Calculated properties

formula, case, method, remark, quadrupole coupling C_Q of ¹¹⁵In [MHz], field-gradient asymmetry η
In-Zn-O in the amorphous phase (In:Zn at. ratio 2:1), "In atom (bonded to 6 O; 3.94 Å from the defect) at an O vacancy holding one H (charge -1; as H on metal; the missing O was bonded to 3 In and 1 Zn; nearest metals In at 1.8 Å, In at 2.3 Å, Zn at 2.7 Å, In at 3.7 Å and In at 3.8 Å)", DFT-r2SCAN, "such values missed their lab check, which had only other elements; a learned potential made the glass; it may ionize in a larger cell; metals trap two of the electrons, and in HSE06 such forms are almost never as stable as charge +1", 137, 0.71